Computed values

CuInGaO4 (#160); HSE06; magnetic moment: 0.14 μB per atom
SrPbTi2O6 (#123), -2% uniaxial strain along [001]; PBE; theoretical band gap: 1.89 eV; vs expt.: Pb0.5Sr0.5TiO3 (alloy): optical gap = 3.55 eV (film)
Co2Ni2SbAs3 (#25), at 20 GPa; WC; theoretical band gap: 0.00 eV
Nb2TiRe (P2/m); PBEsol; density of states within about 0.2 eV of the Fermi level: 1.021 states/eV per atom
CoZrP2 (P4/nmm); r2SCAN (remark: without LO-TO splitting); highest zone-center phonon: 391 cm⁻¹
chalcopyrite AgAlS2; PBEsol; formation energy: -0.76 eV per atom
Ti2NbVSi4 (Pmmm), +1.5% biaxial strain in the (001) plane; PBE+SOC; density of states within about 0.2 eV of the Fermi level: 0.596 states/eV per atom
Pb2ZrSnO6 (R3m); PBEsol (remark: doubtful: it includes the strain energy of another functional's geometry); energy relative to the P4/mmm structure: -45.09 meV/atom
PdPtSi2 (Pmc21); RPBE; density of states within about 0.2 eV of the Fermi level: 0.255 states/eV per atom
IrNiSi2 (#26); r2SCAN; density of states within about 0.2 eV of the Fermi level: 0.317 states/eV per atom
Pb2SSe (P4/nmm), +1.5% biaxial strain in the (001) plane; r2SCAN; strain normal to the (001) plane: -0.313 %
ReNbS2Te2, nanosheet, +1.2% biaxial strain in its plane; PBEsol; mean distance to the nearest neighbour: 2.507 Å; height between the outermost atoms: 3.416 Å; shortest distance from S to its first shell of neighbours: 2.404 Å; longest distance from S to its first shell of neighbours: 2.467 Å